With r2SCAN on HSE06 geometries, we obtain for Mg on In's site next to Mo on In's site in bixbyite In2O3 [Ia-3] (charge +1, spin 1/2, on the In site with 6 O at a mean 2.18 Å and the In site with 6 O at a mean 2.19 Å, about C1 symmetry) a total spin population on the In atoms of 0.04 electrons, a total spin population on the Mg atoms of 0.00 electrons, a total spin population on the Mo atoms of 0.80 electrons and a total spin population on the O atoms of 0.16 electrons.
With DFT-HSE06, we obtain for In on Sn's site next to Sb on Sn's site in rutile SnO2 [P42/mnm] (charge +1, spin 1/2, about Cs symmetry) a total spin population on the In atoms of 0.00 electrons, a total spin population on the O atoms of 1.02 electrons, a total spin population on the Sb atoms of 0.00 electrons and a total spin population on the Sn atoms of -0.02 electrons.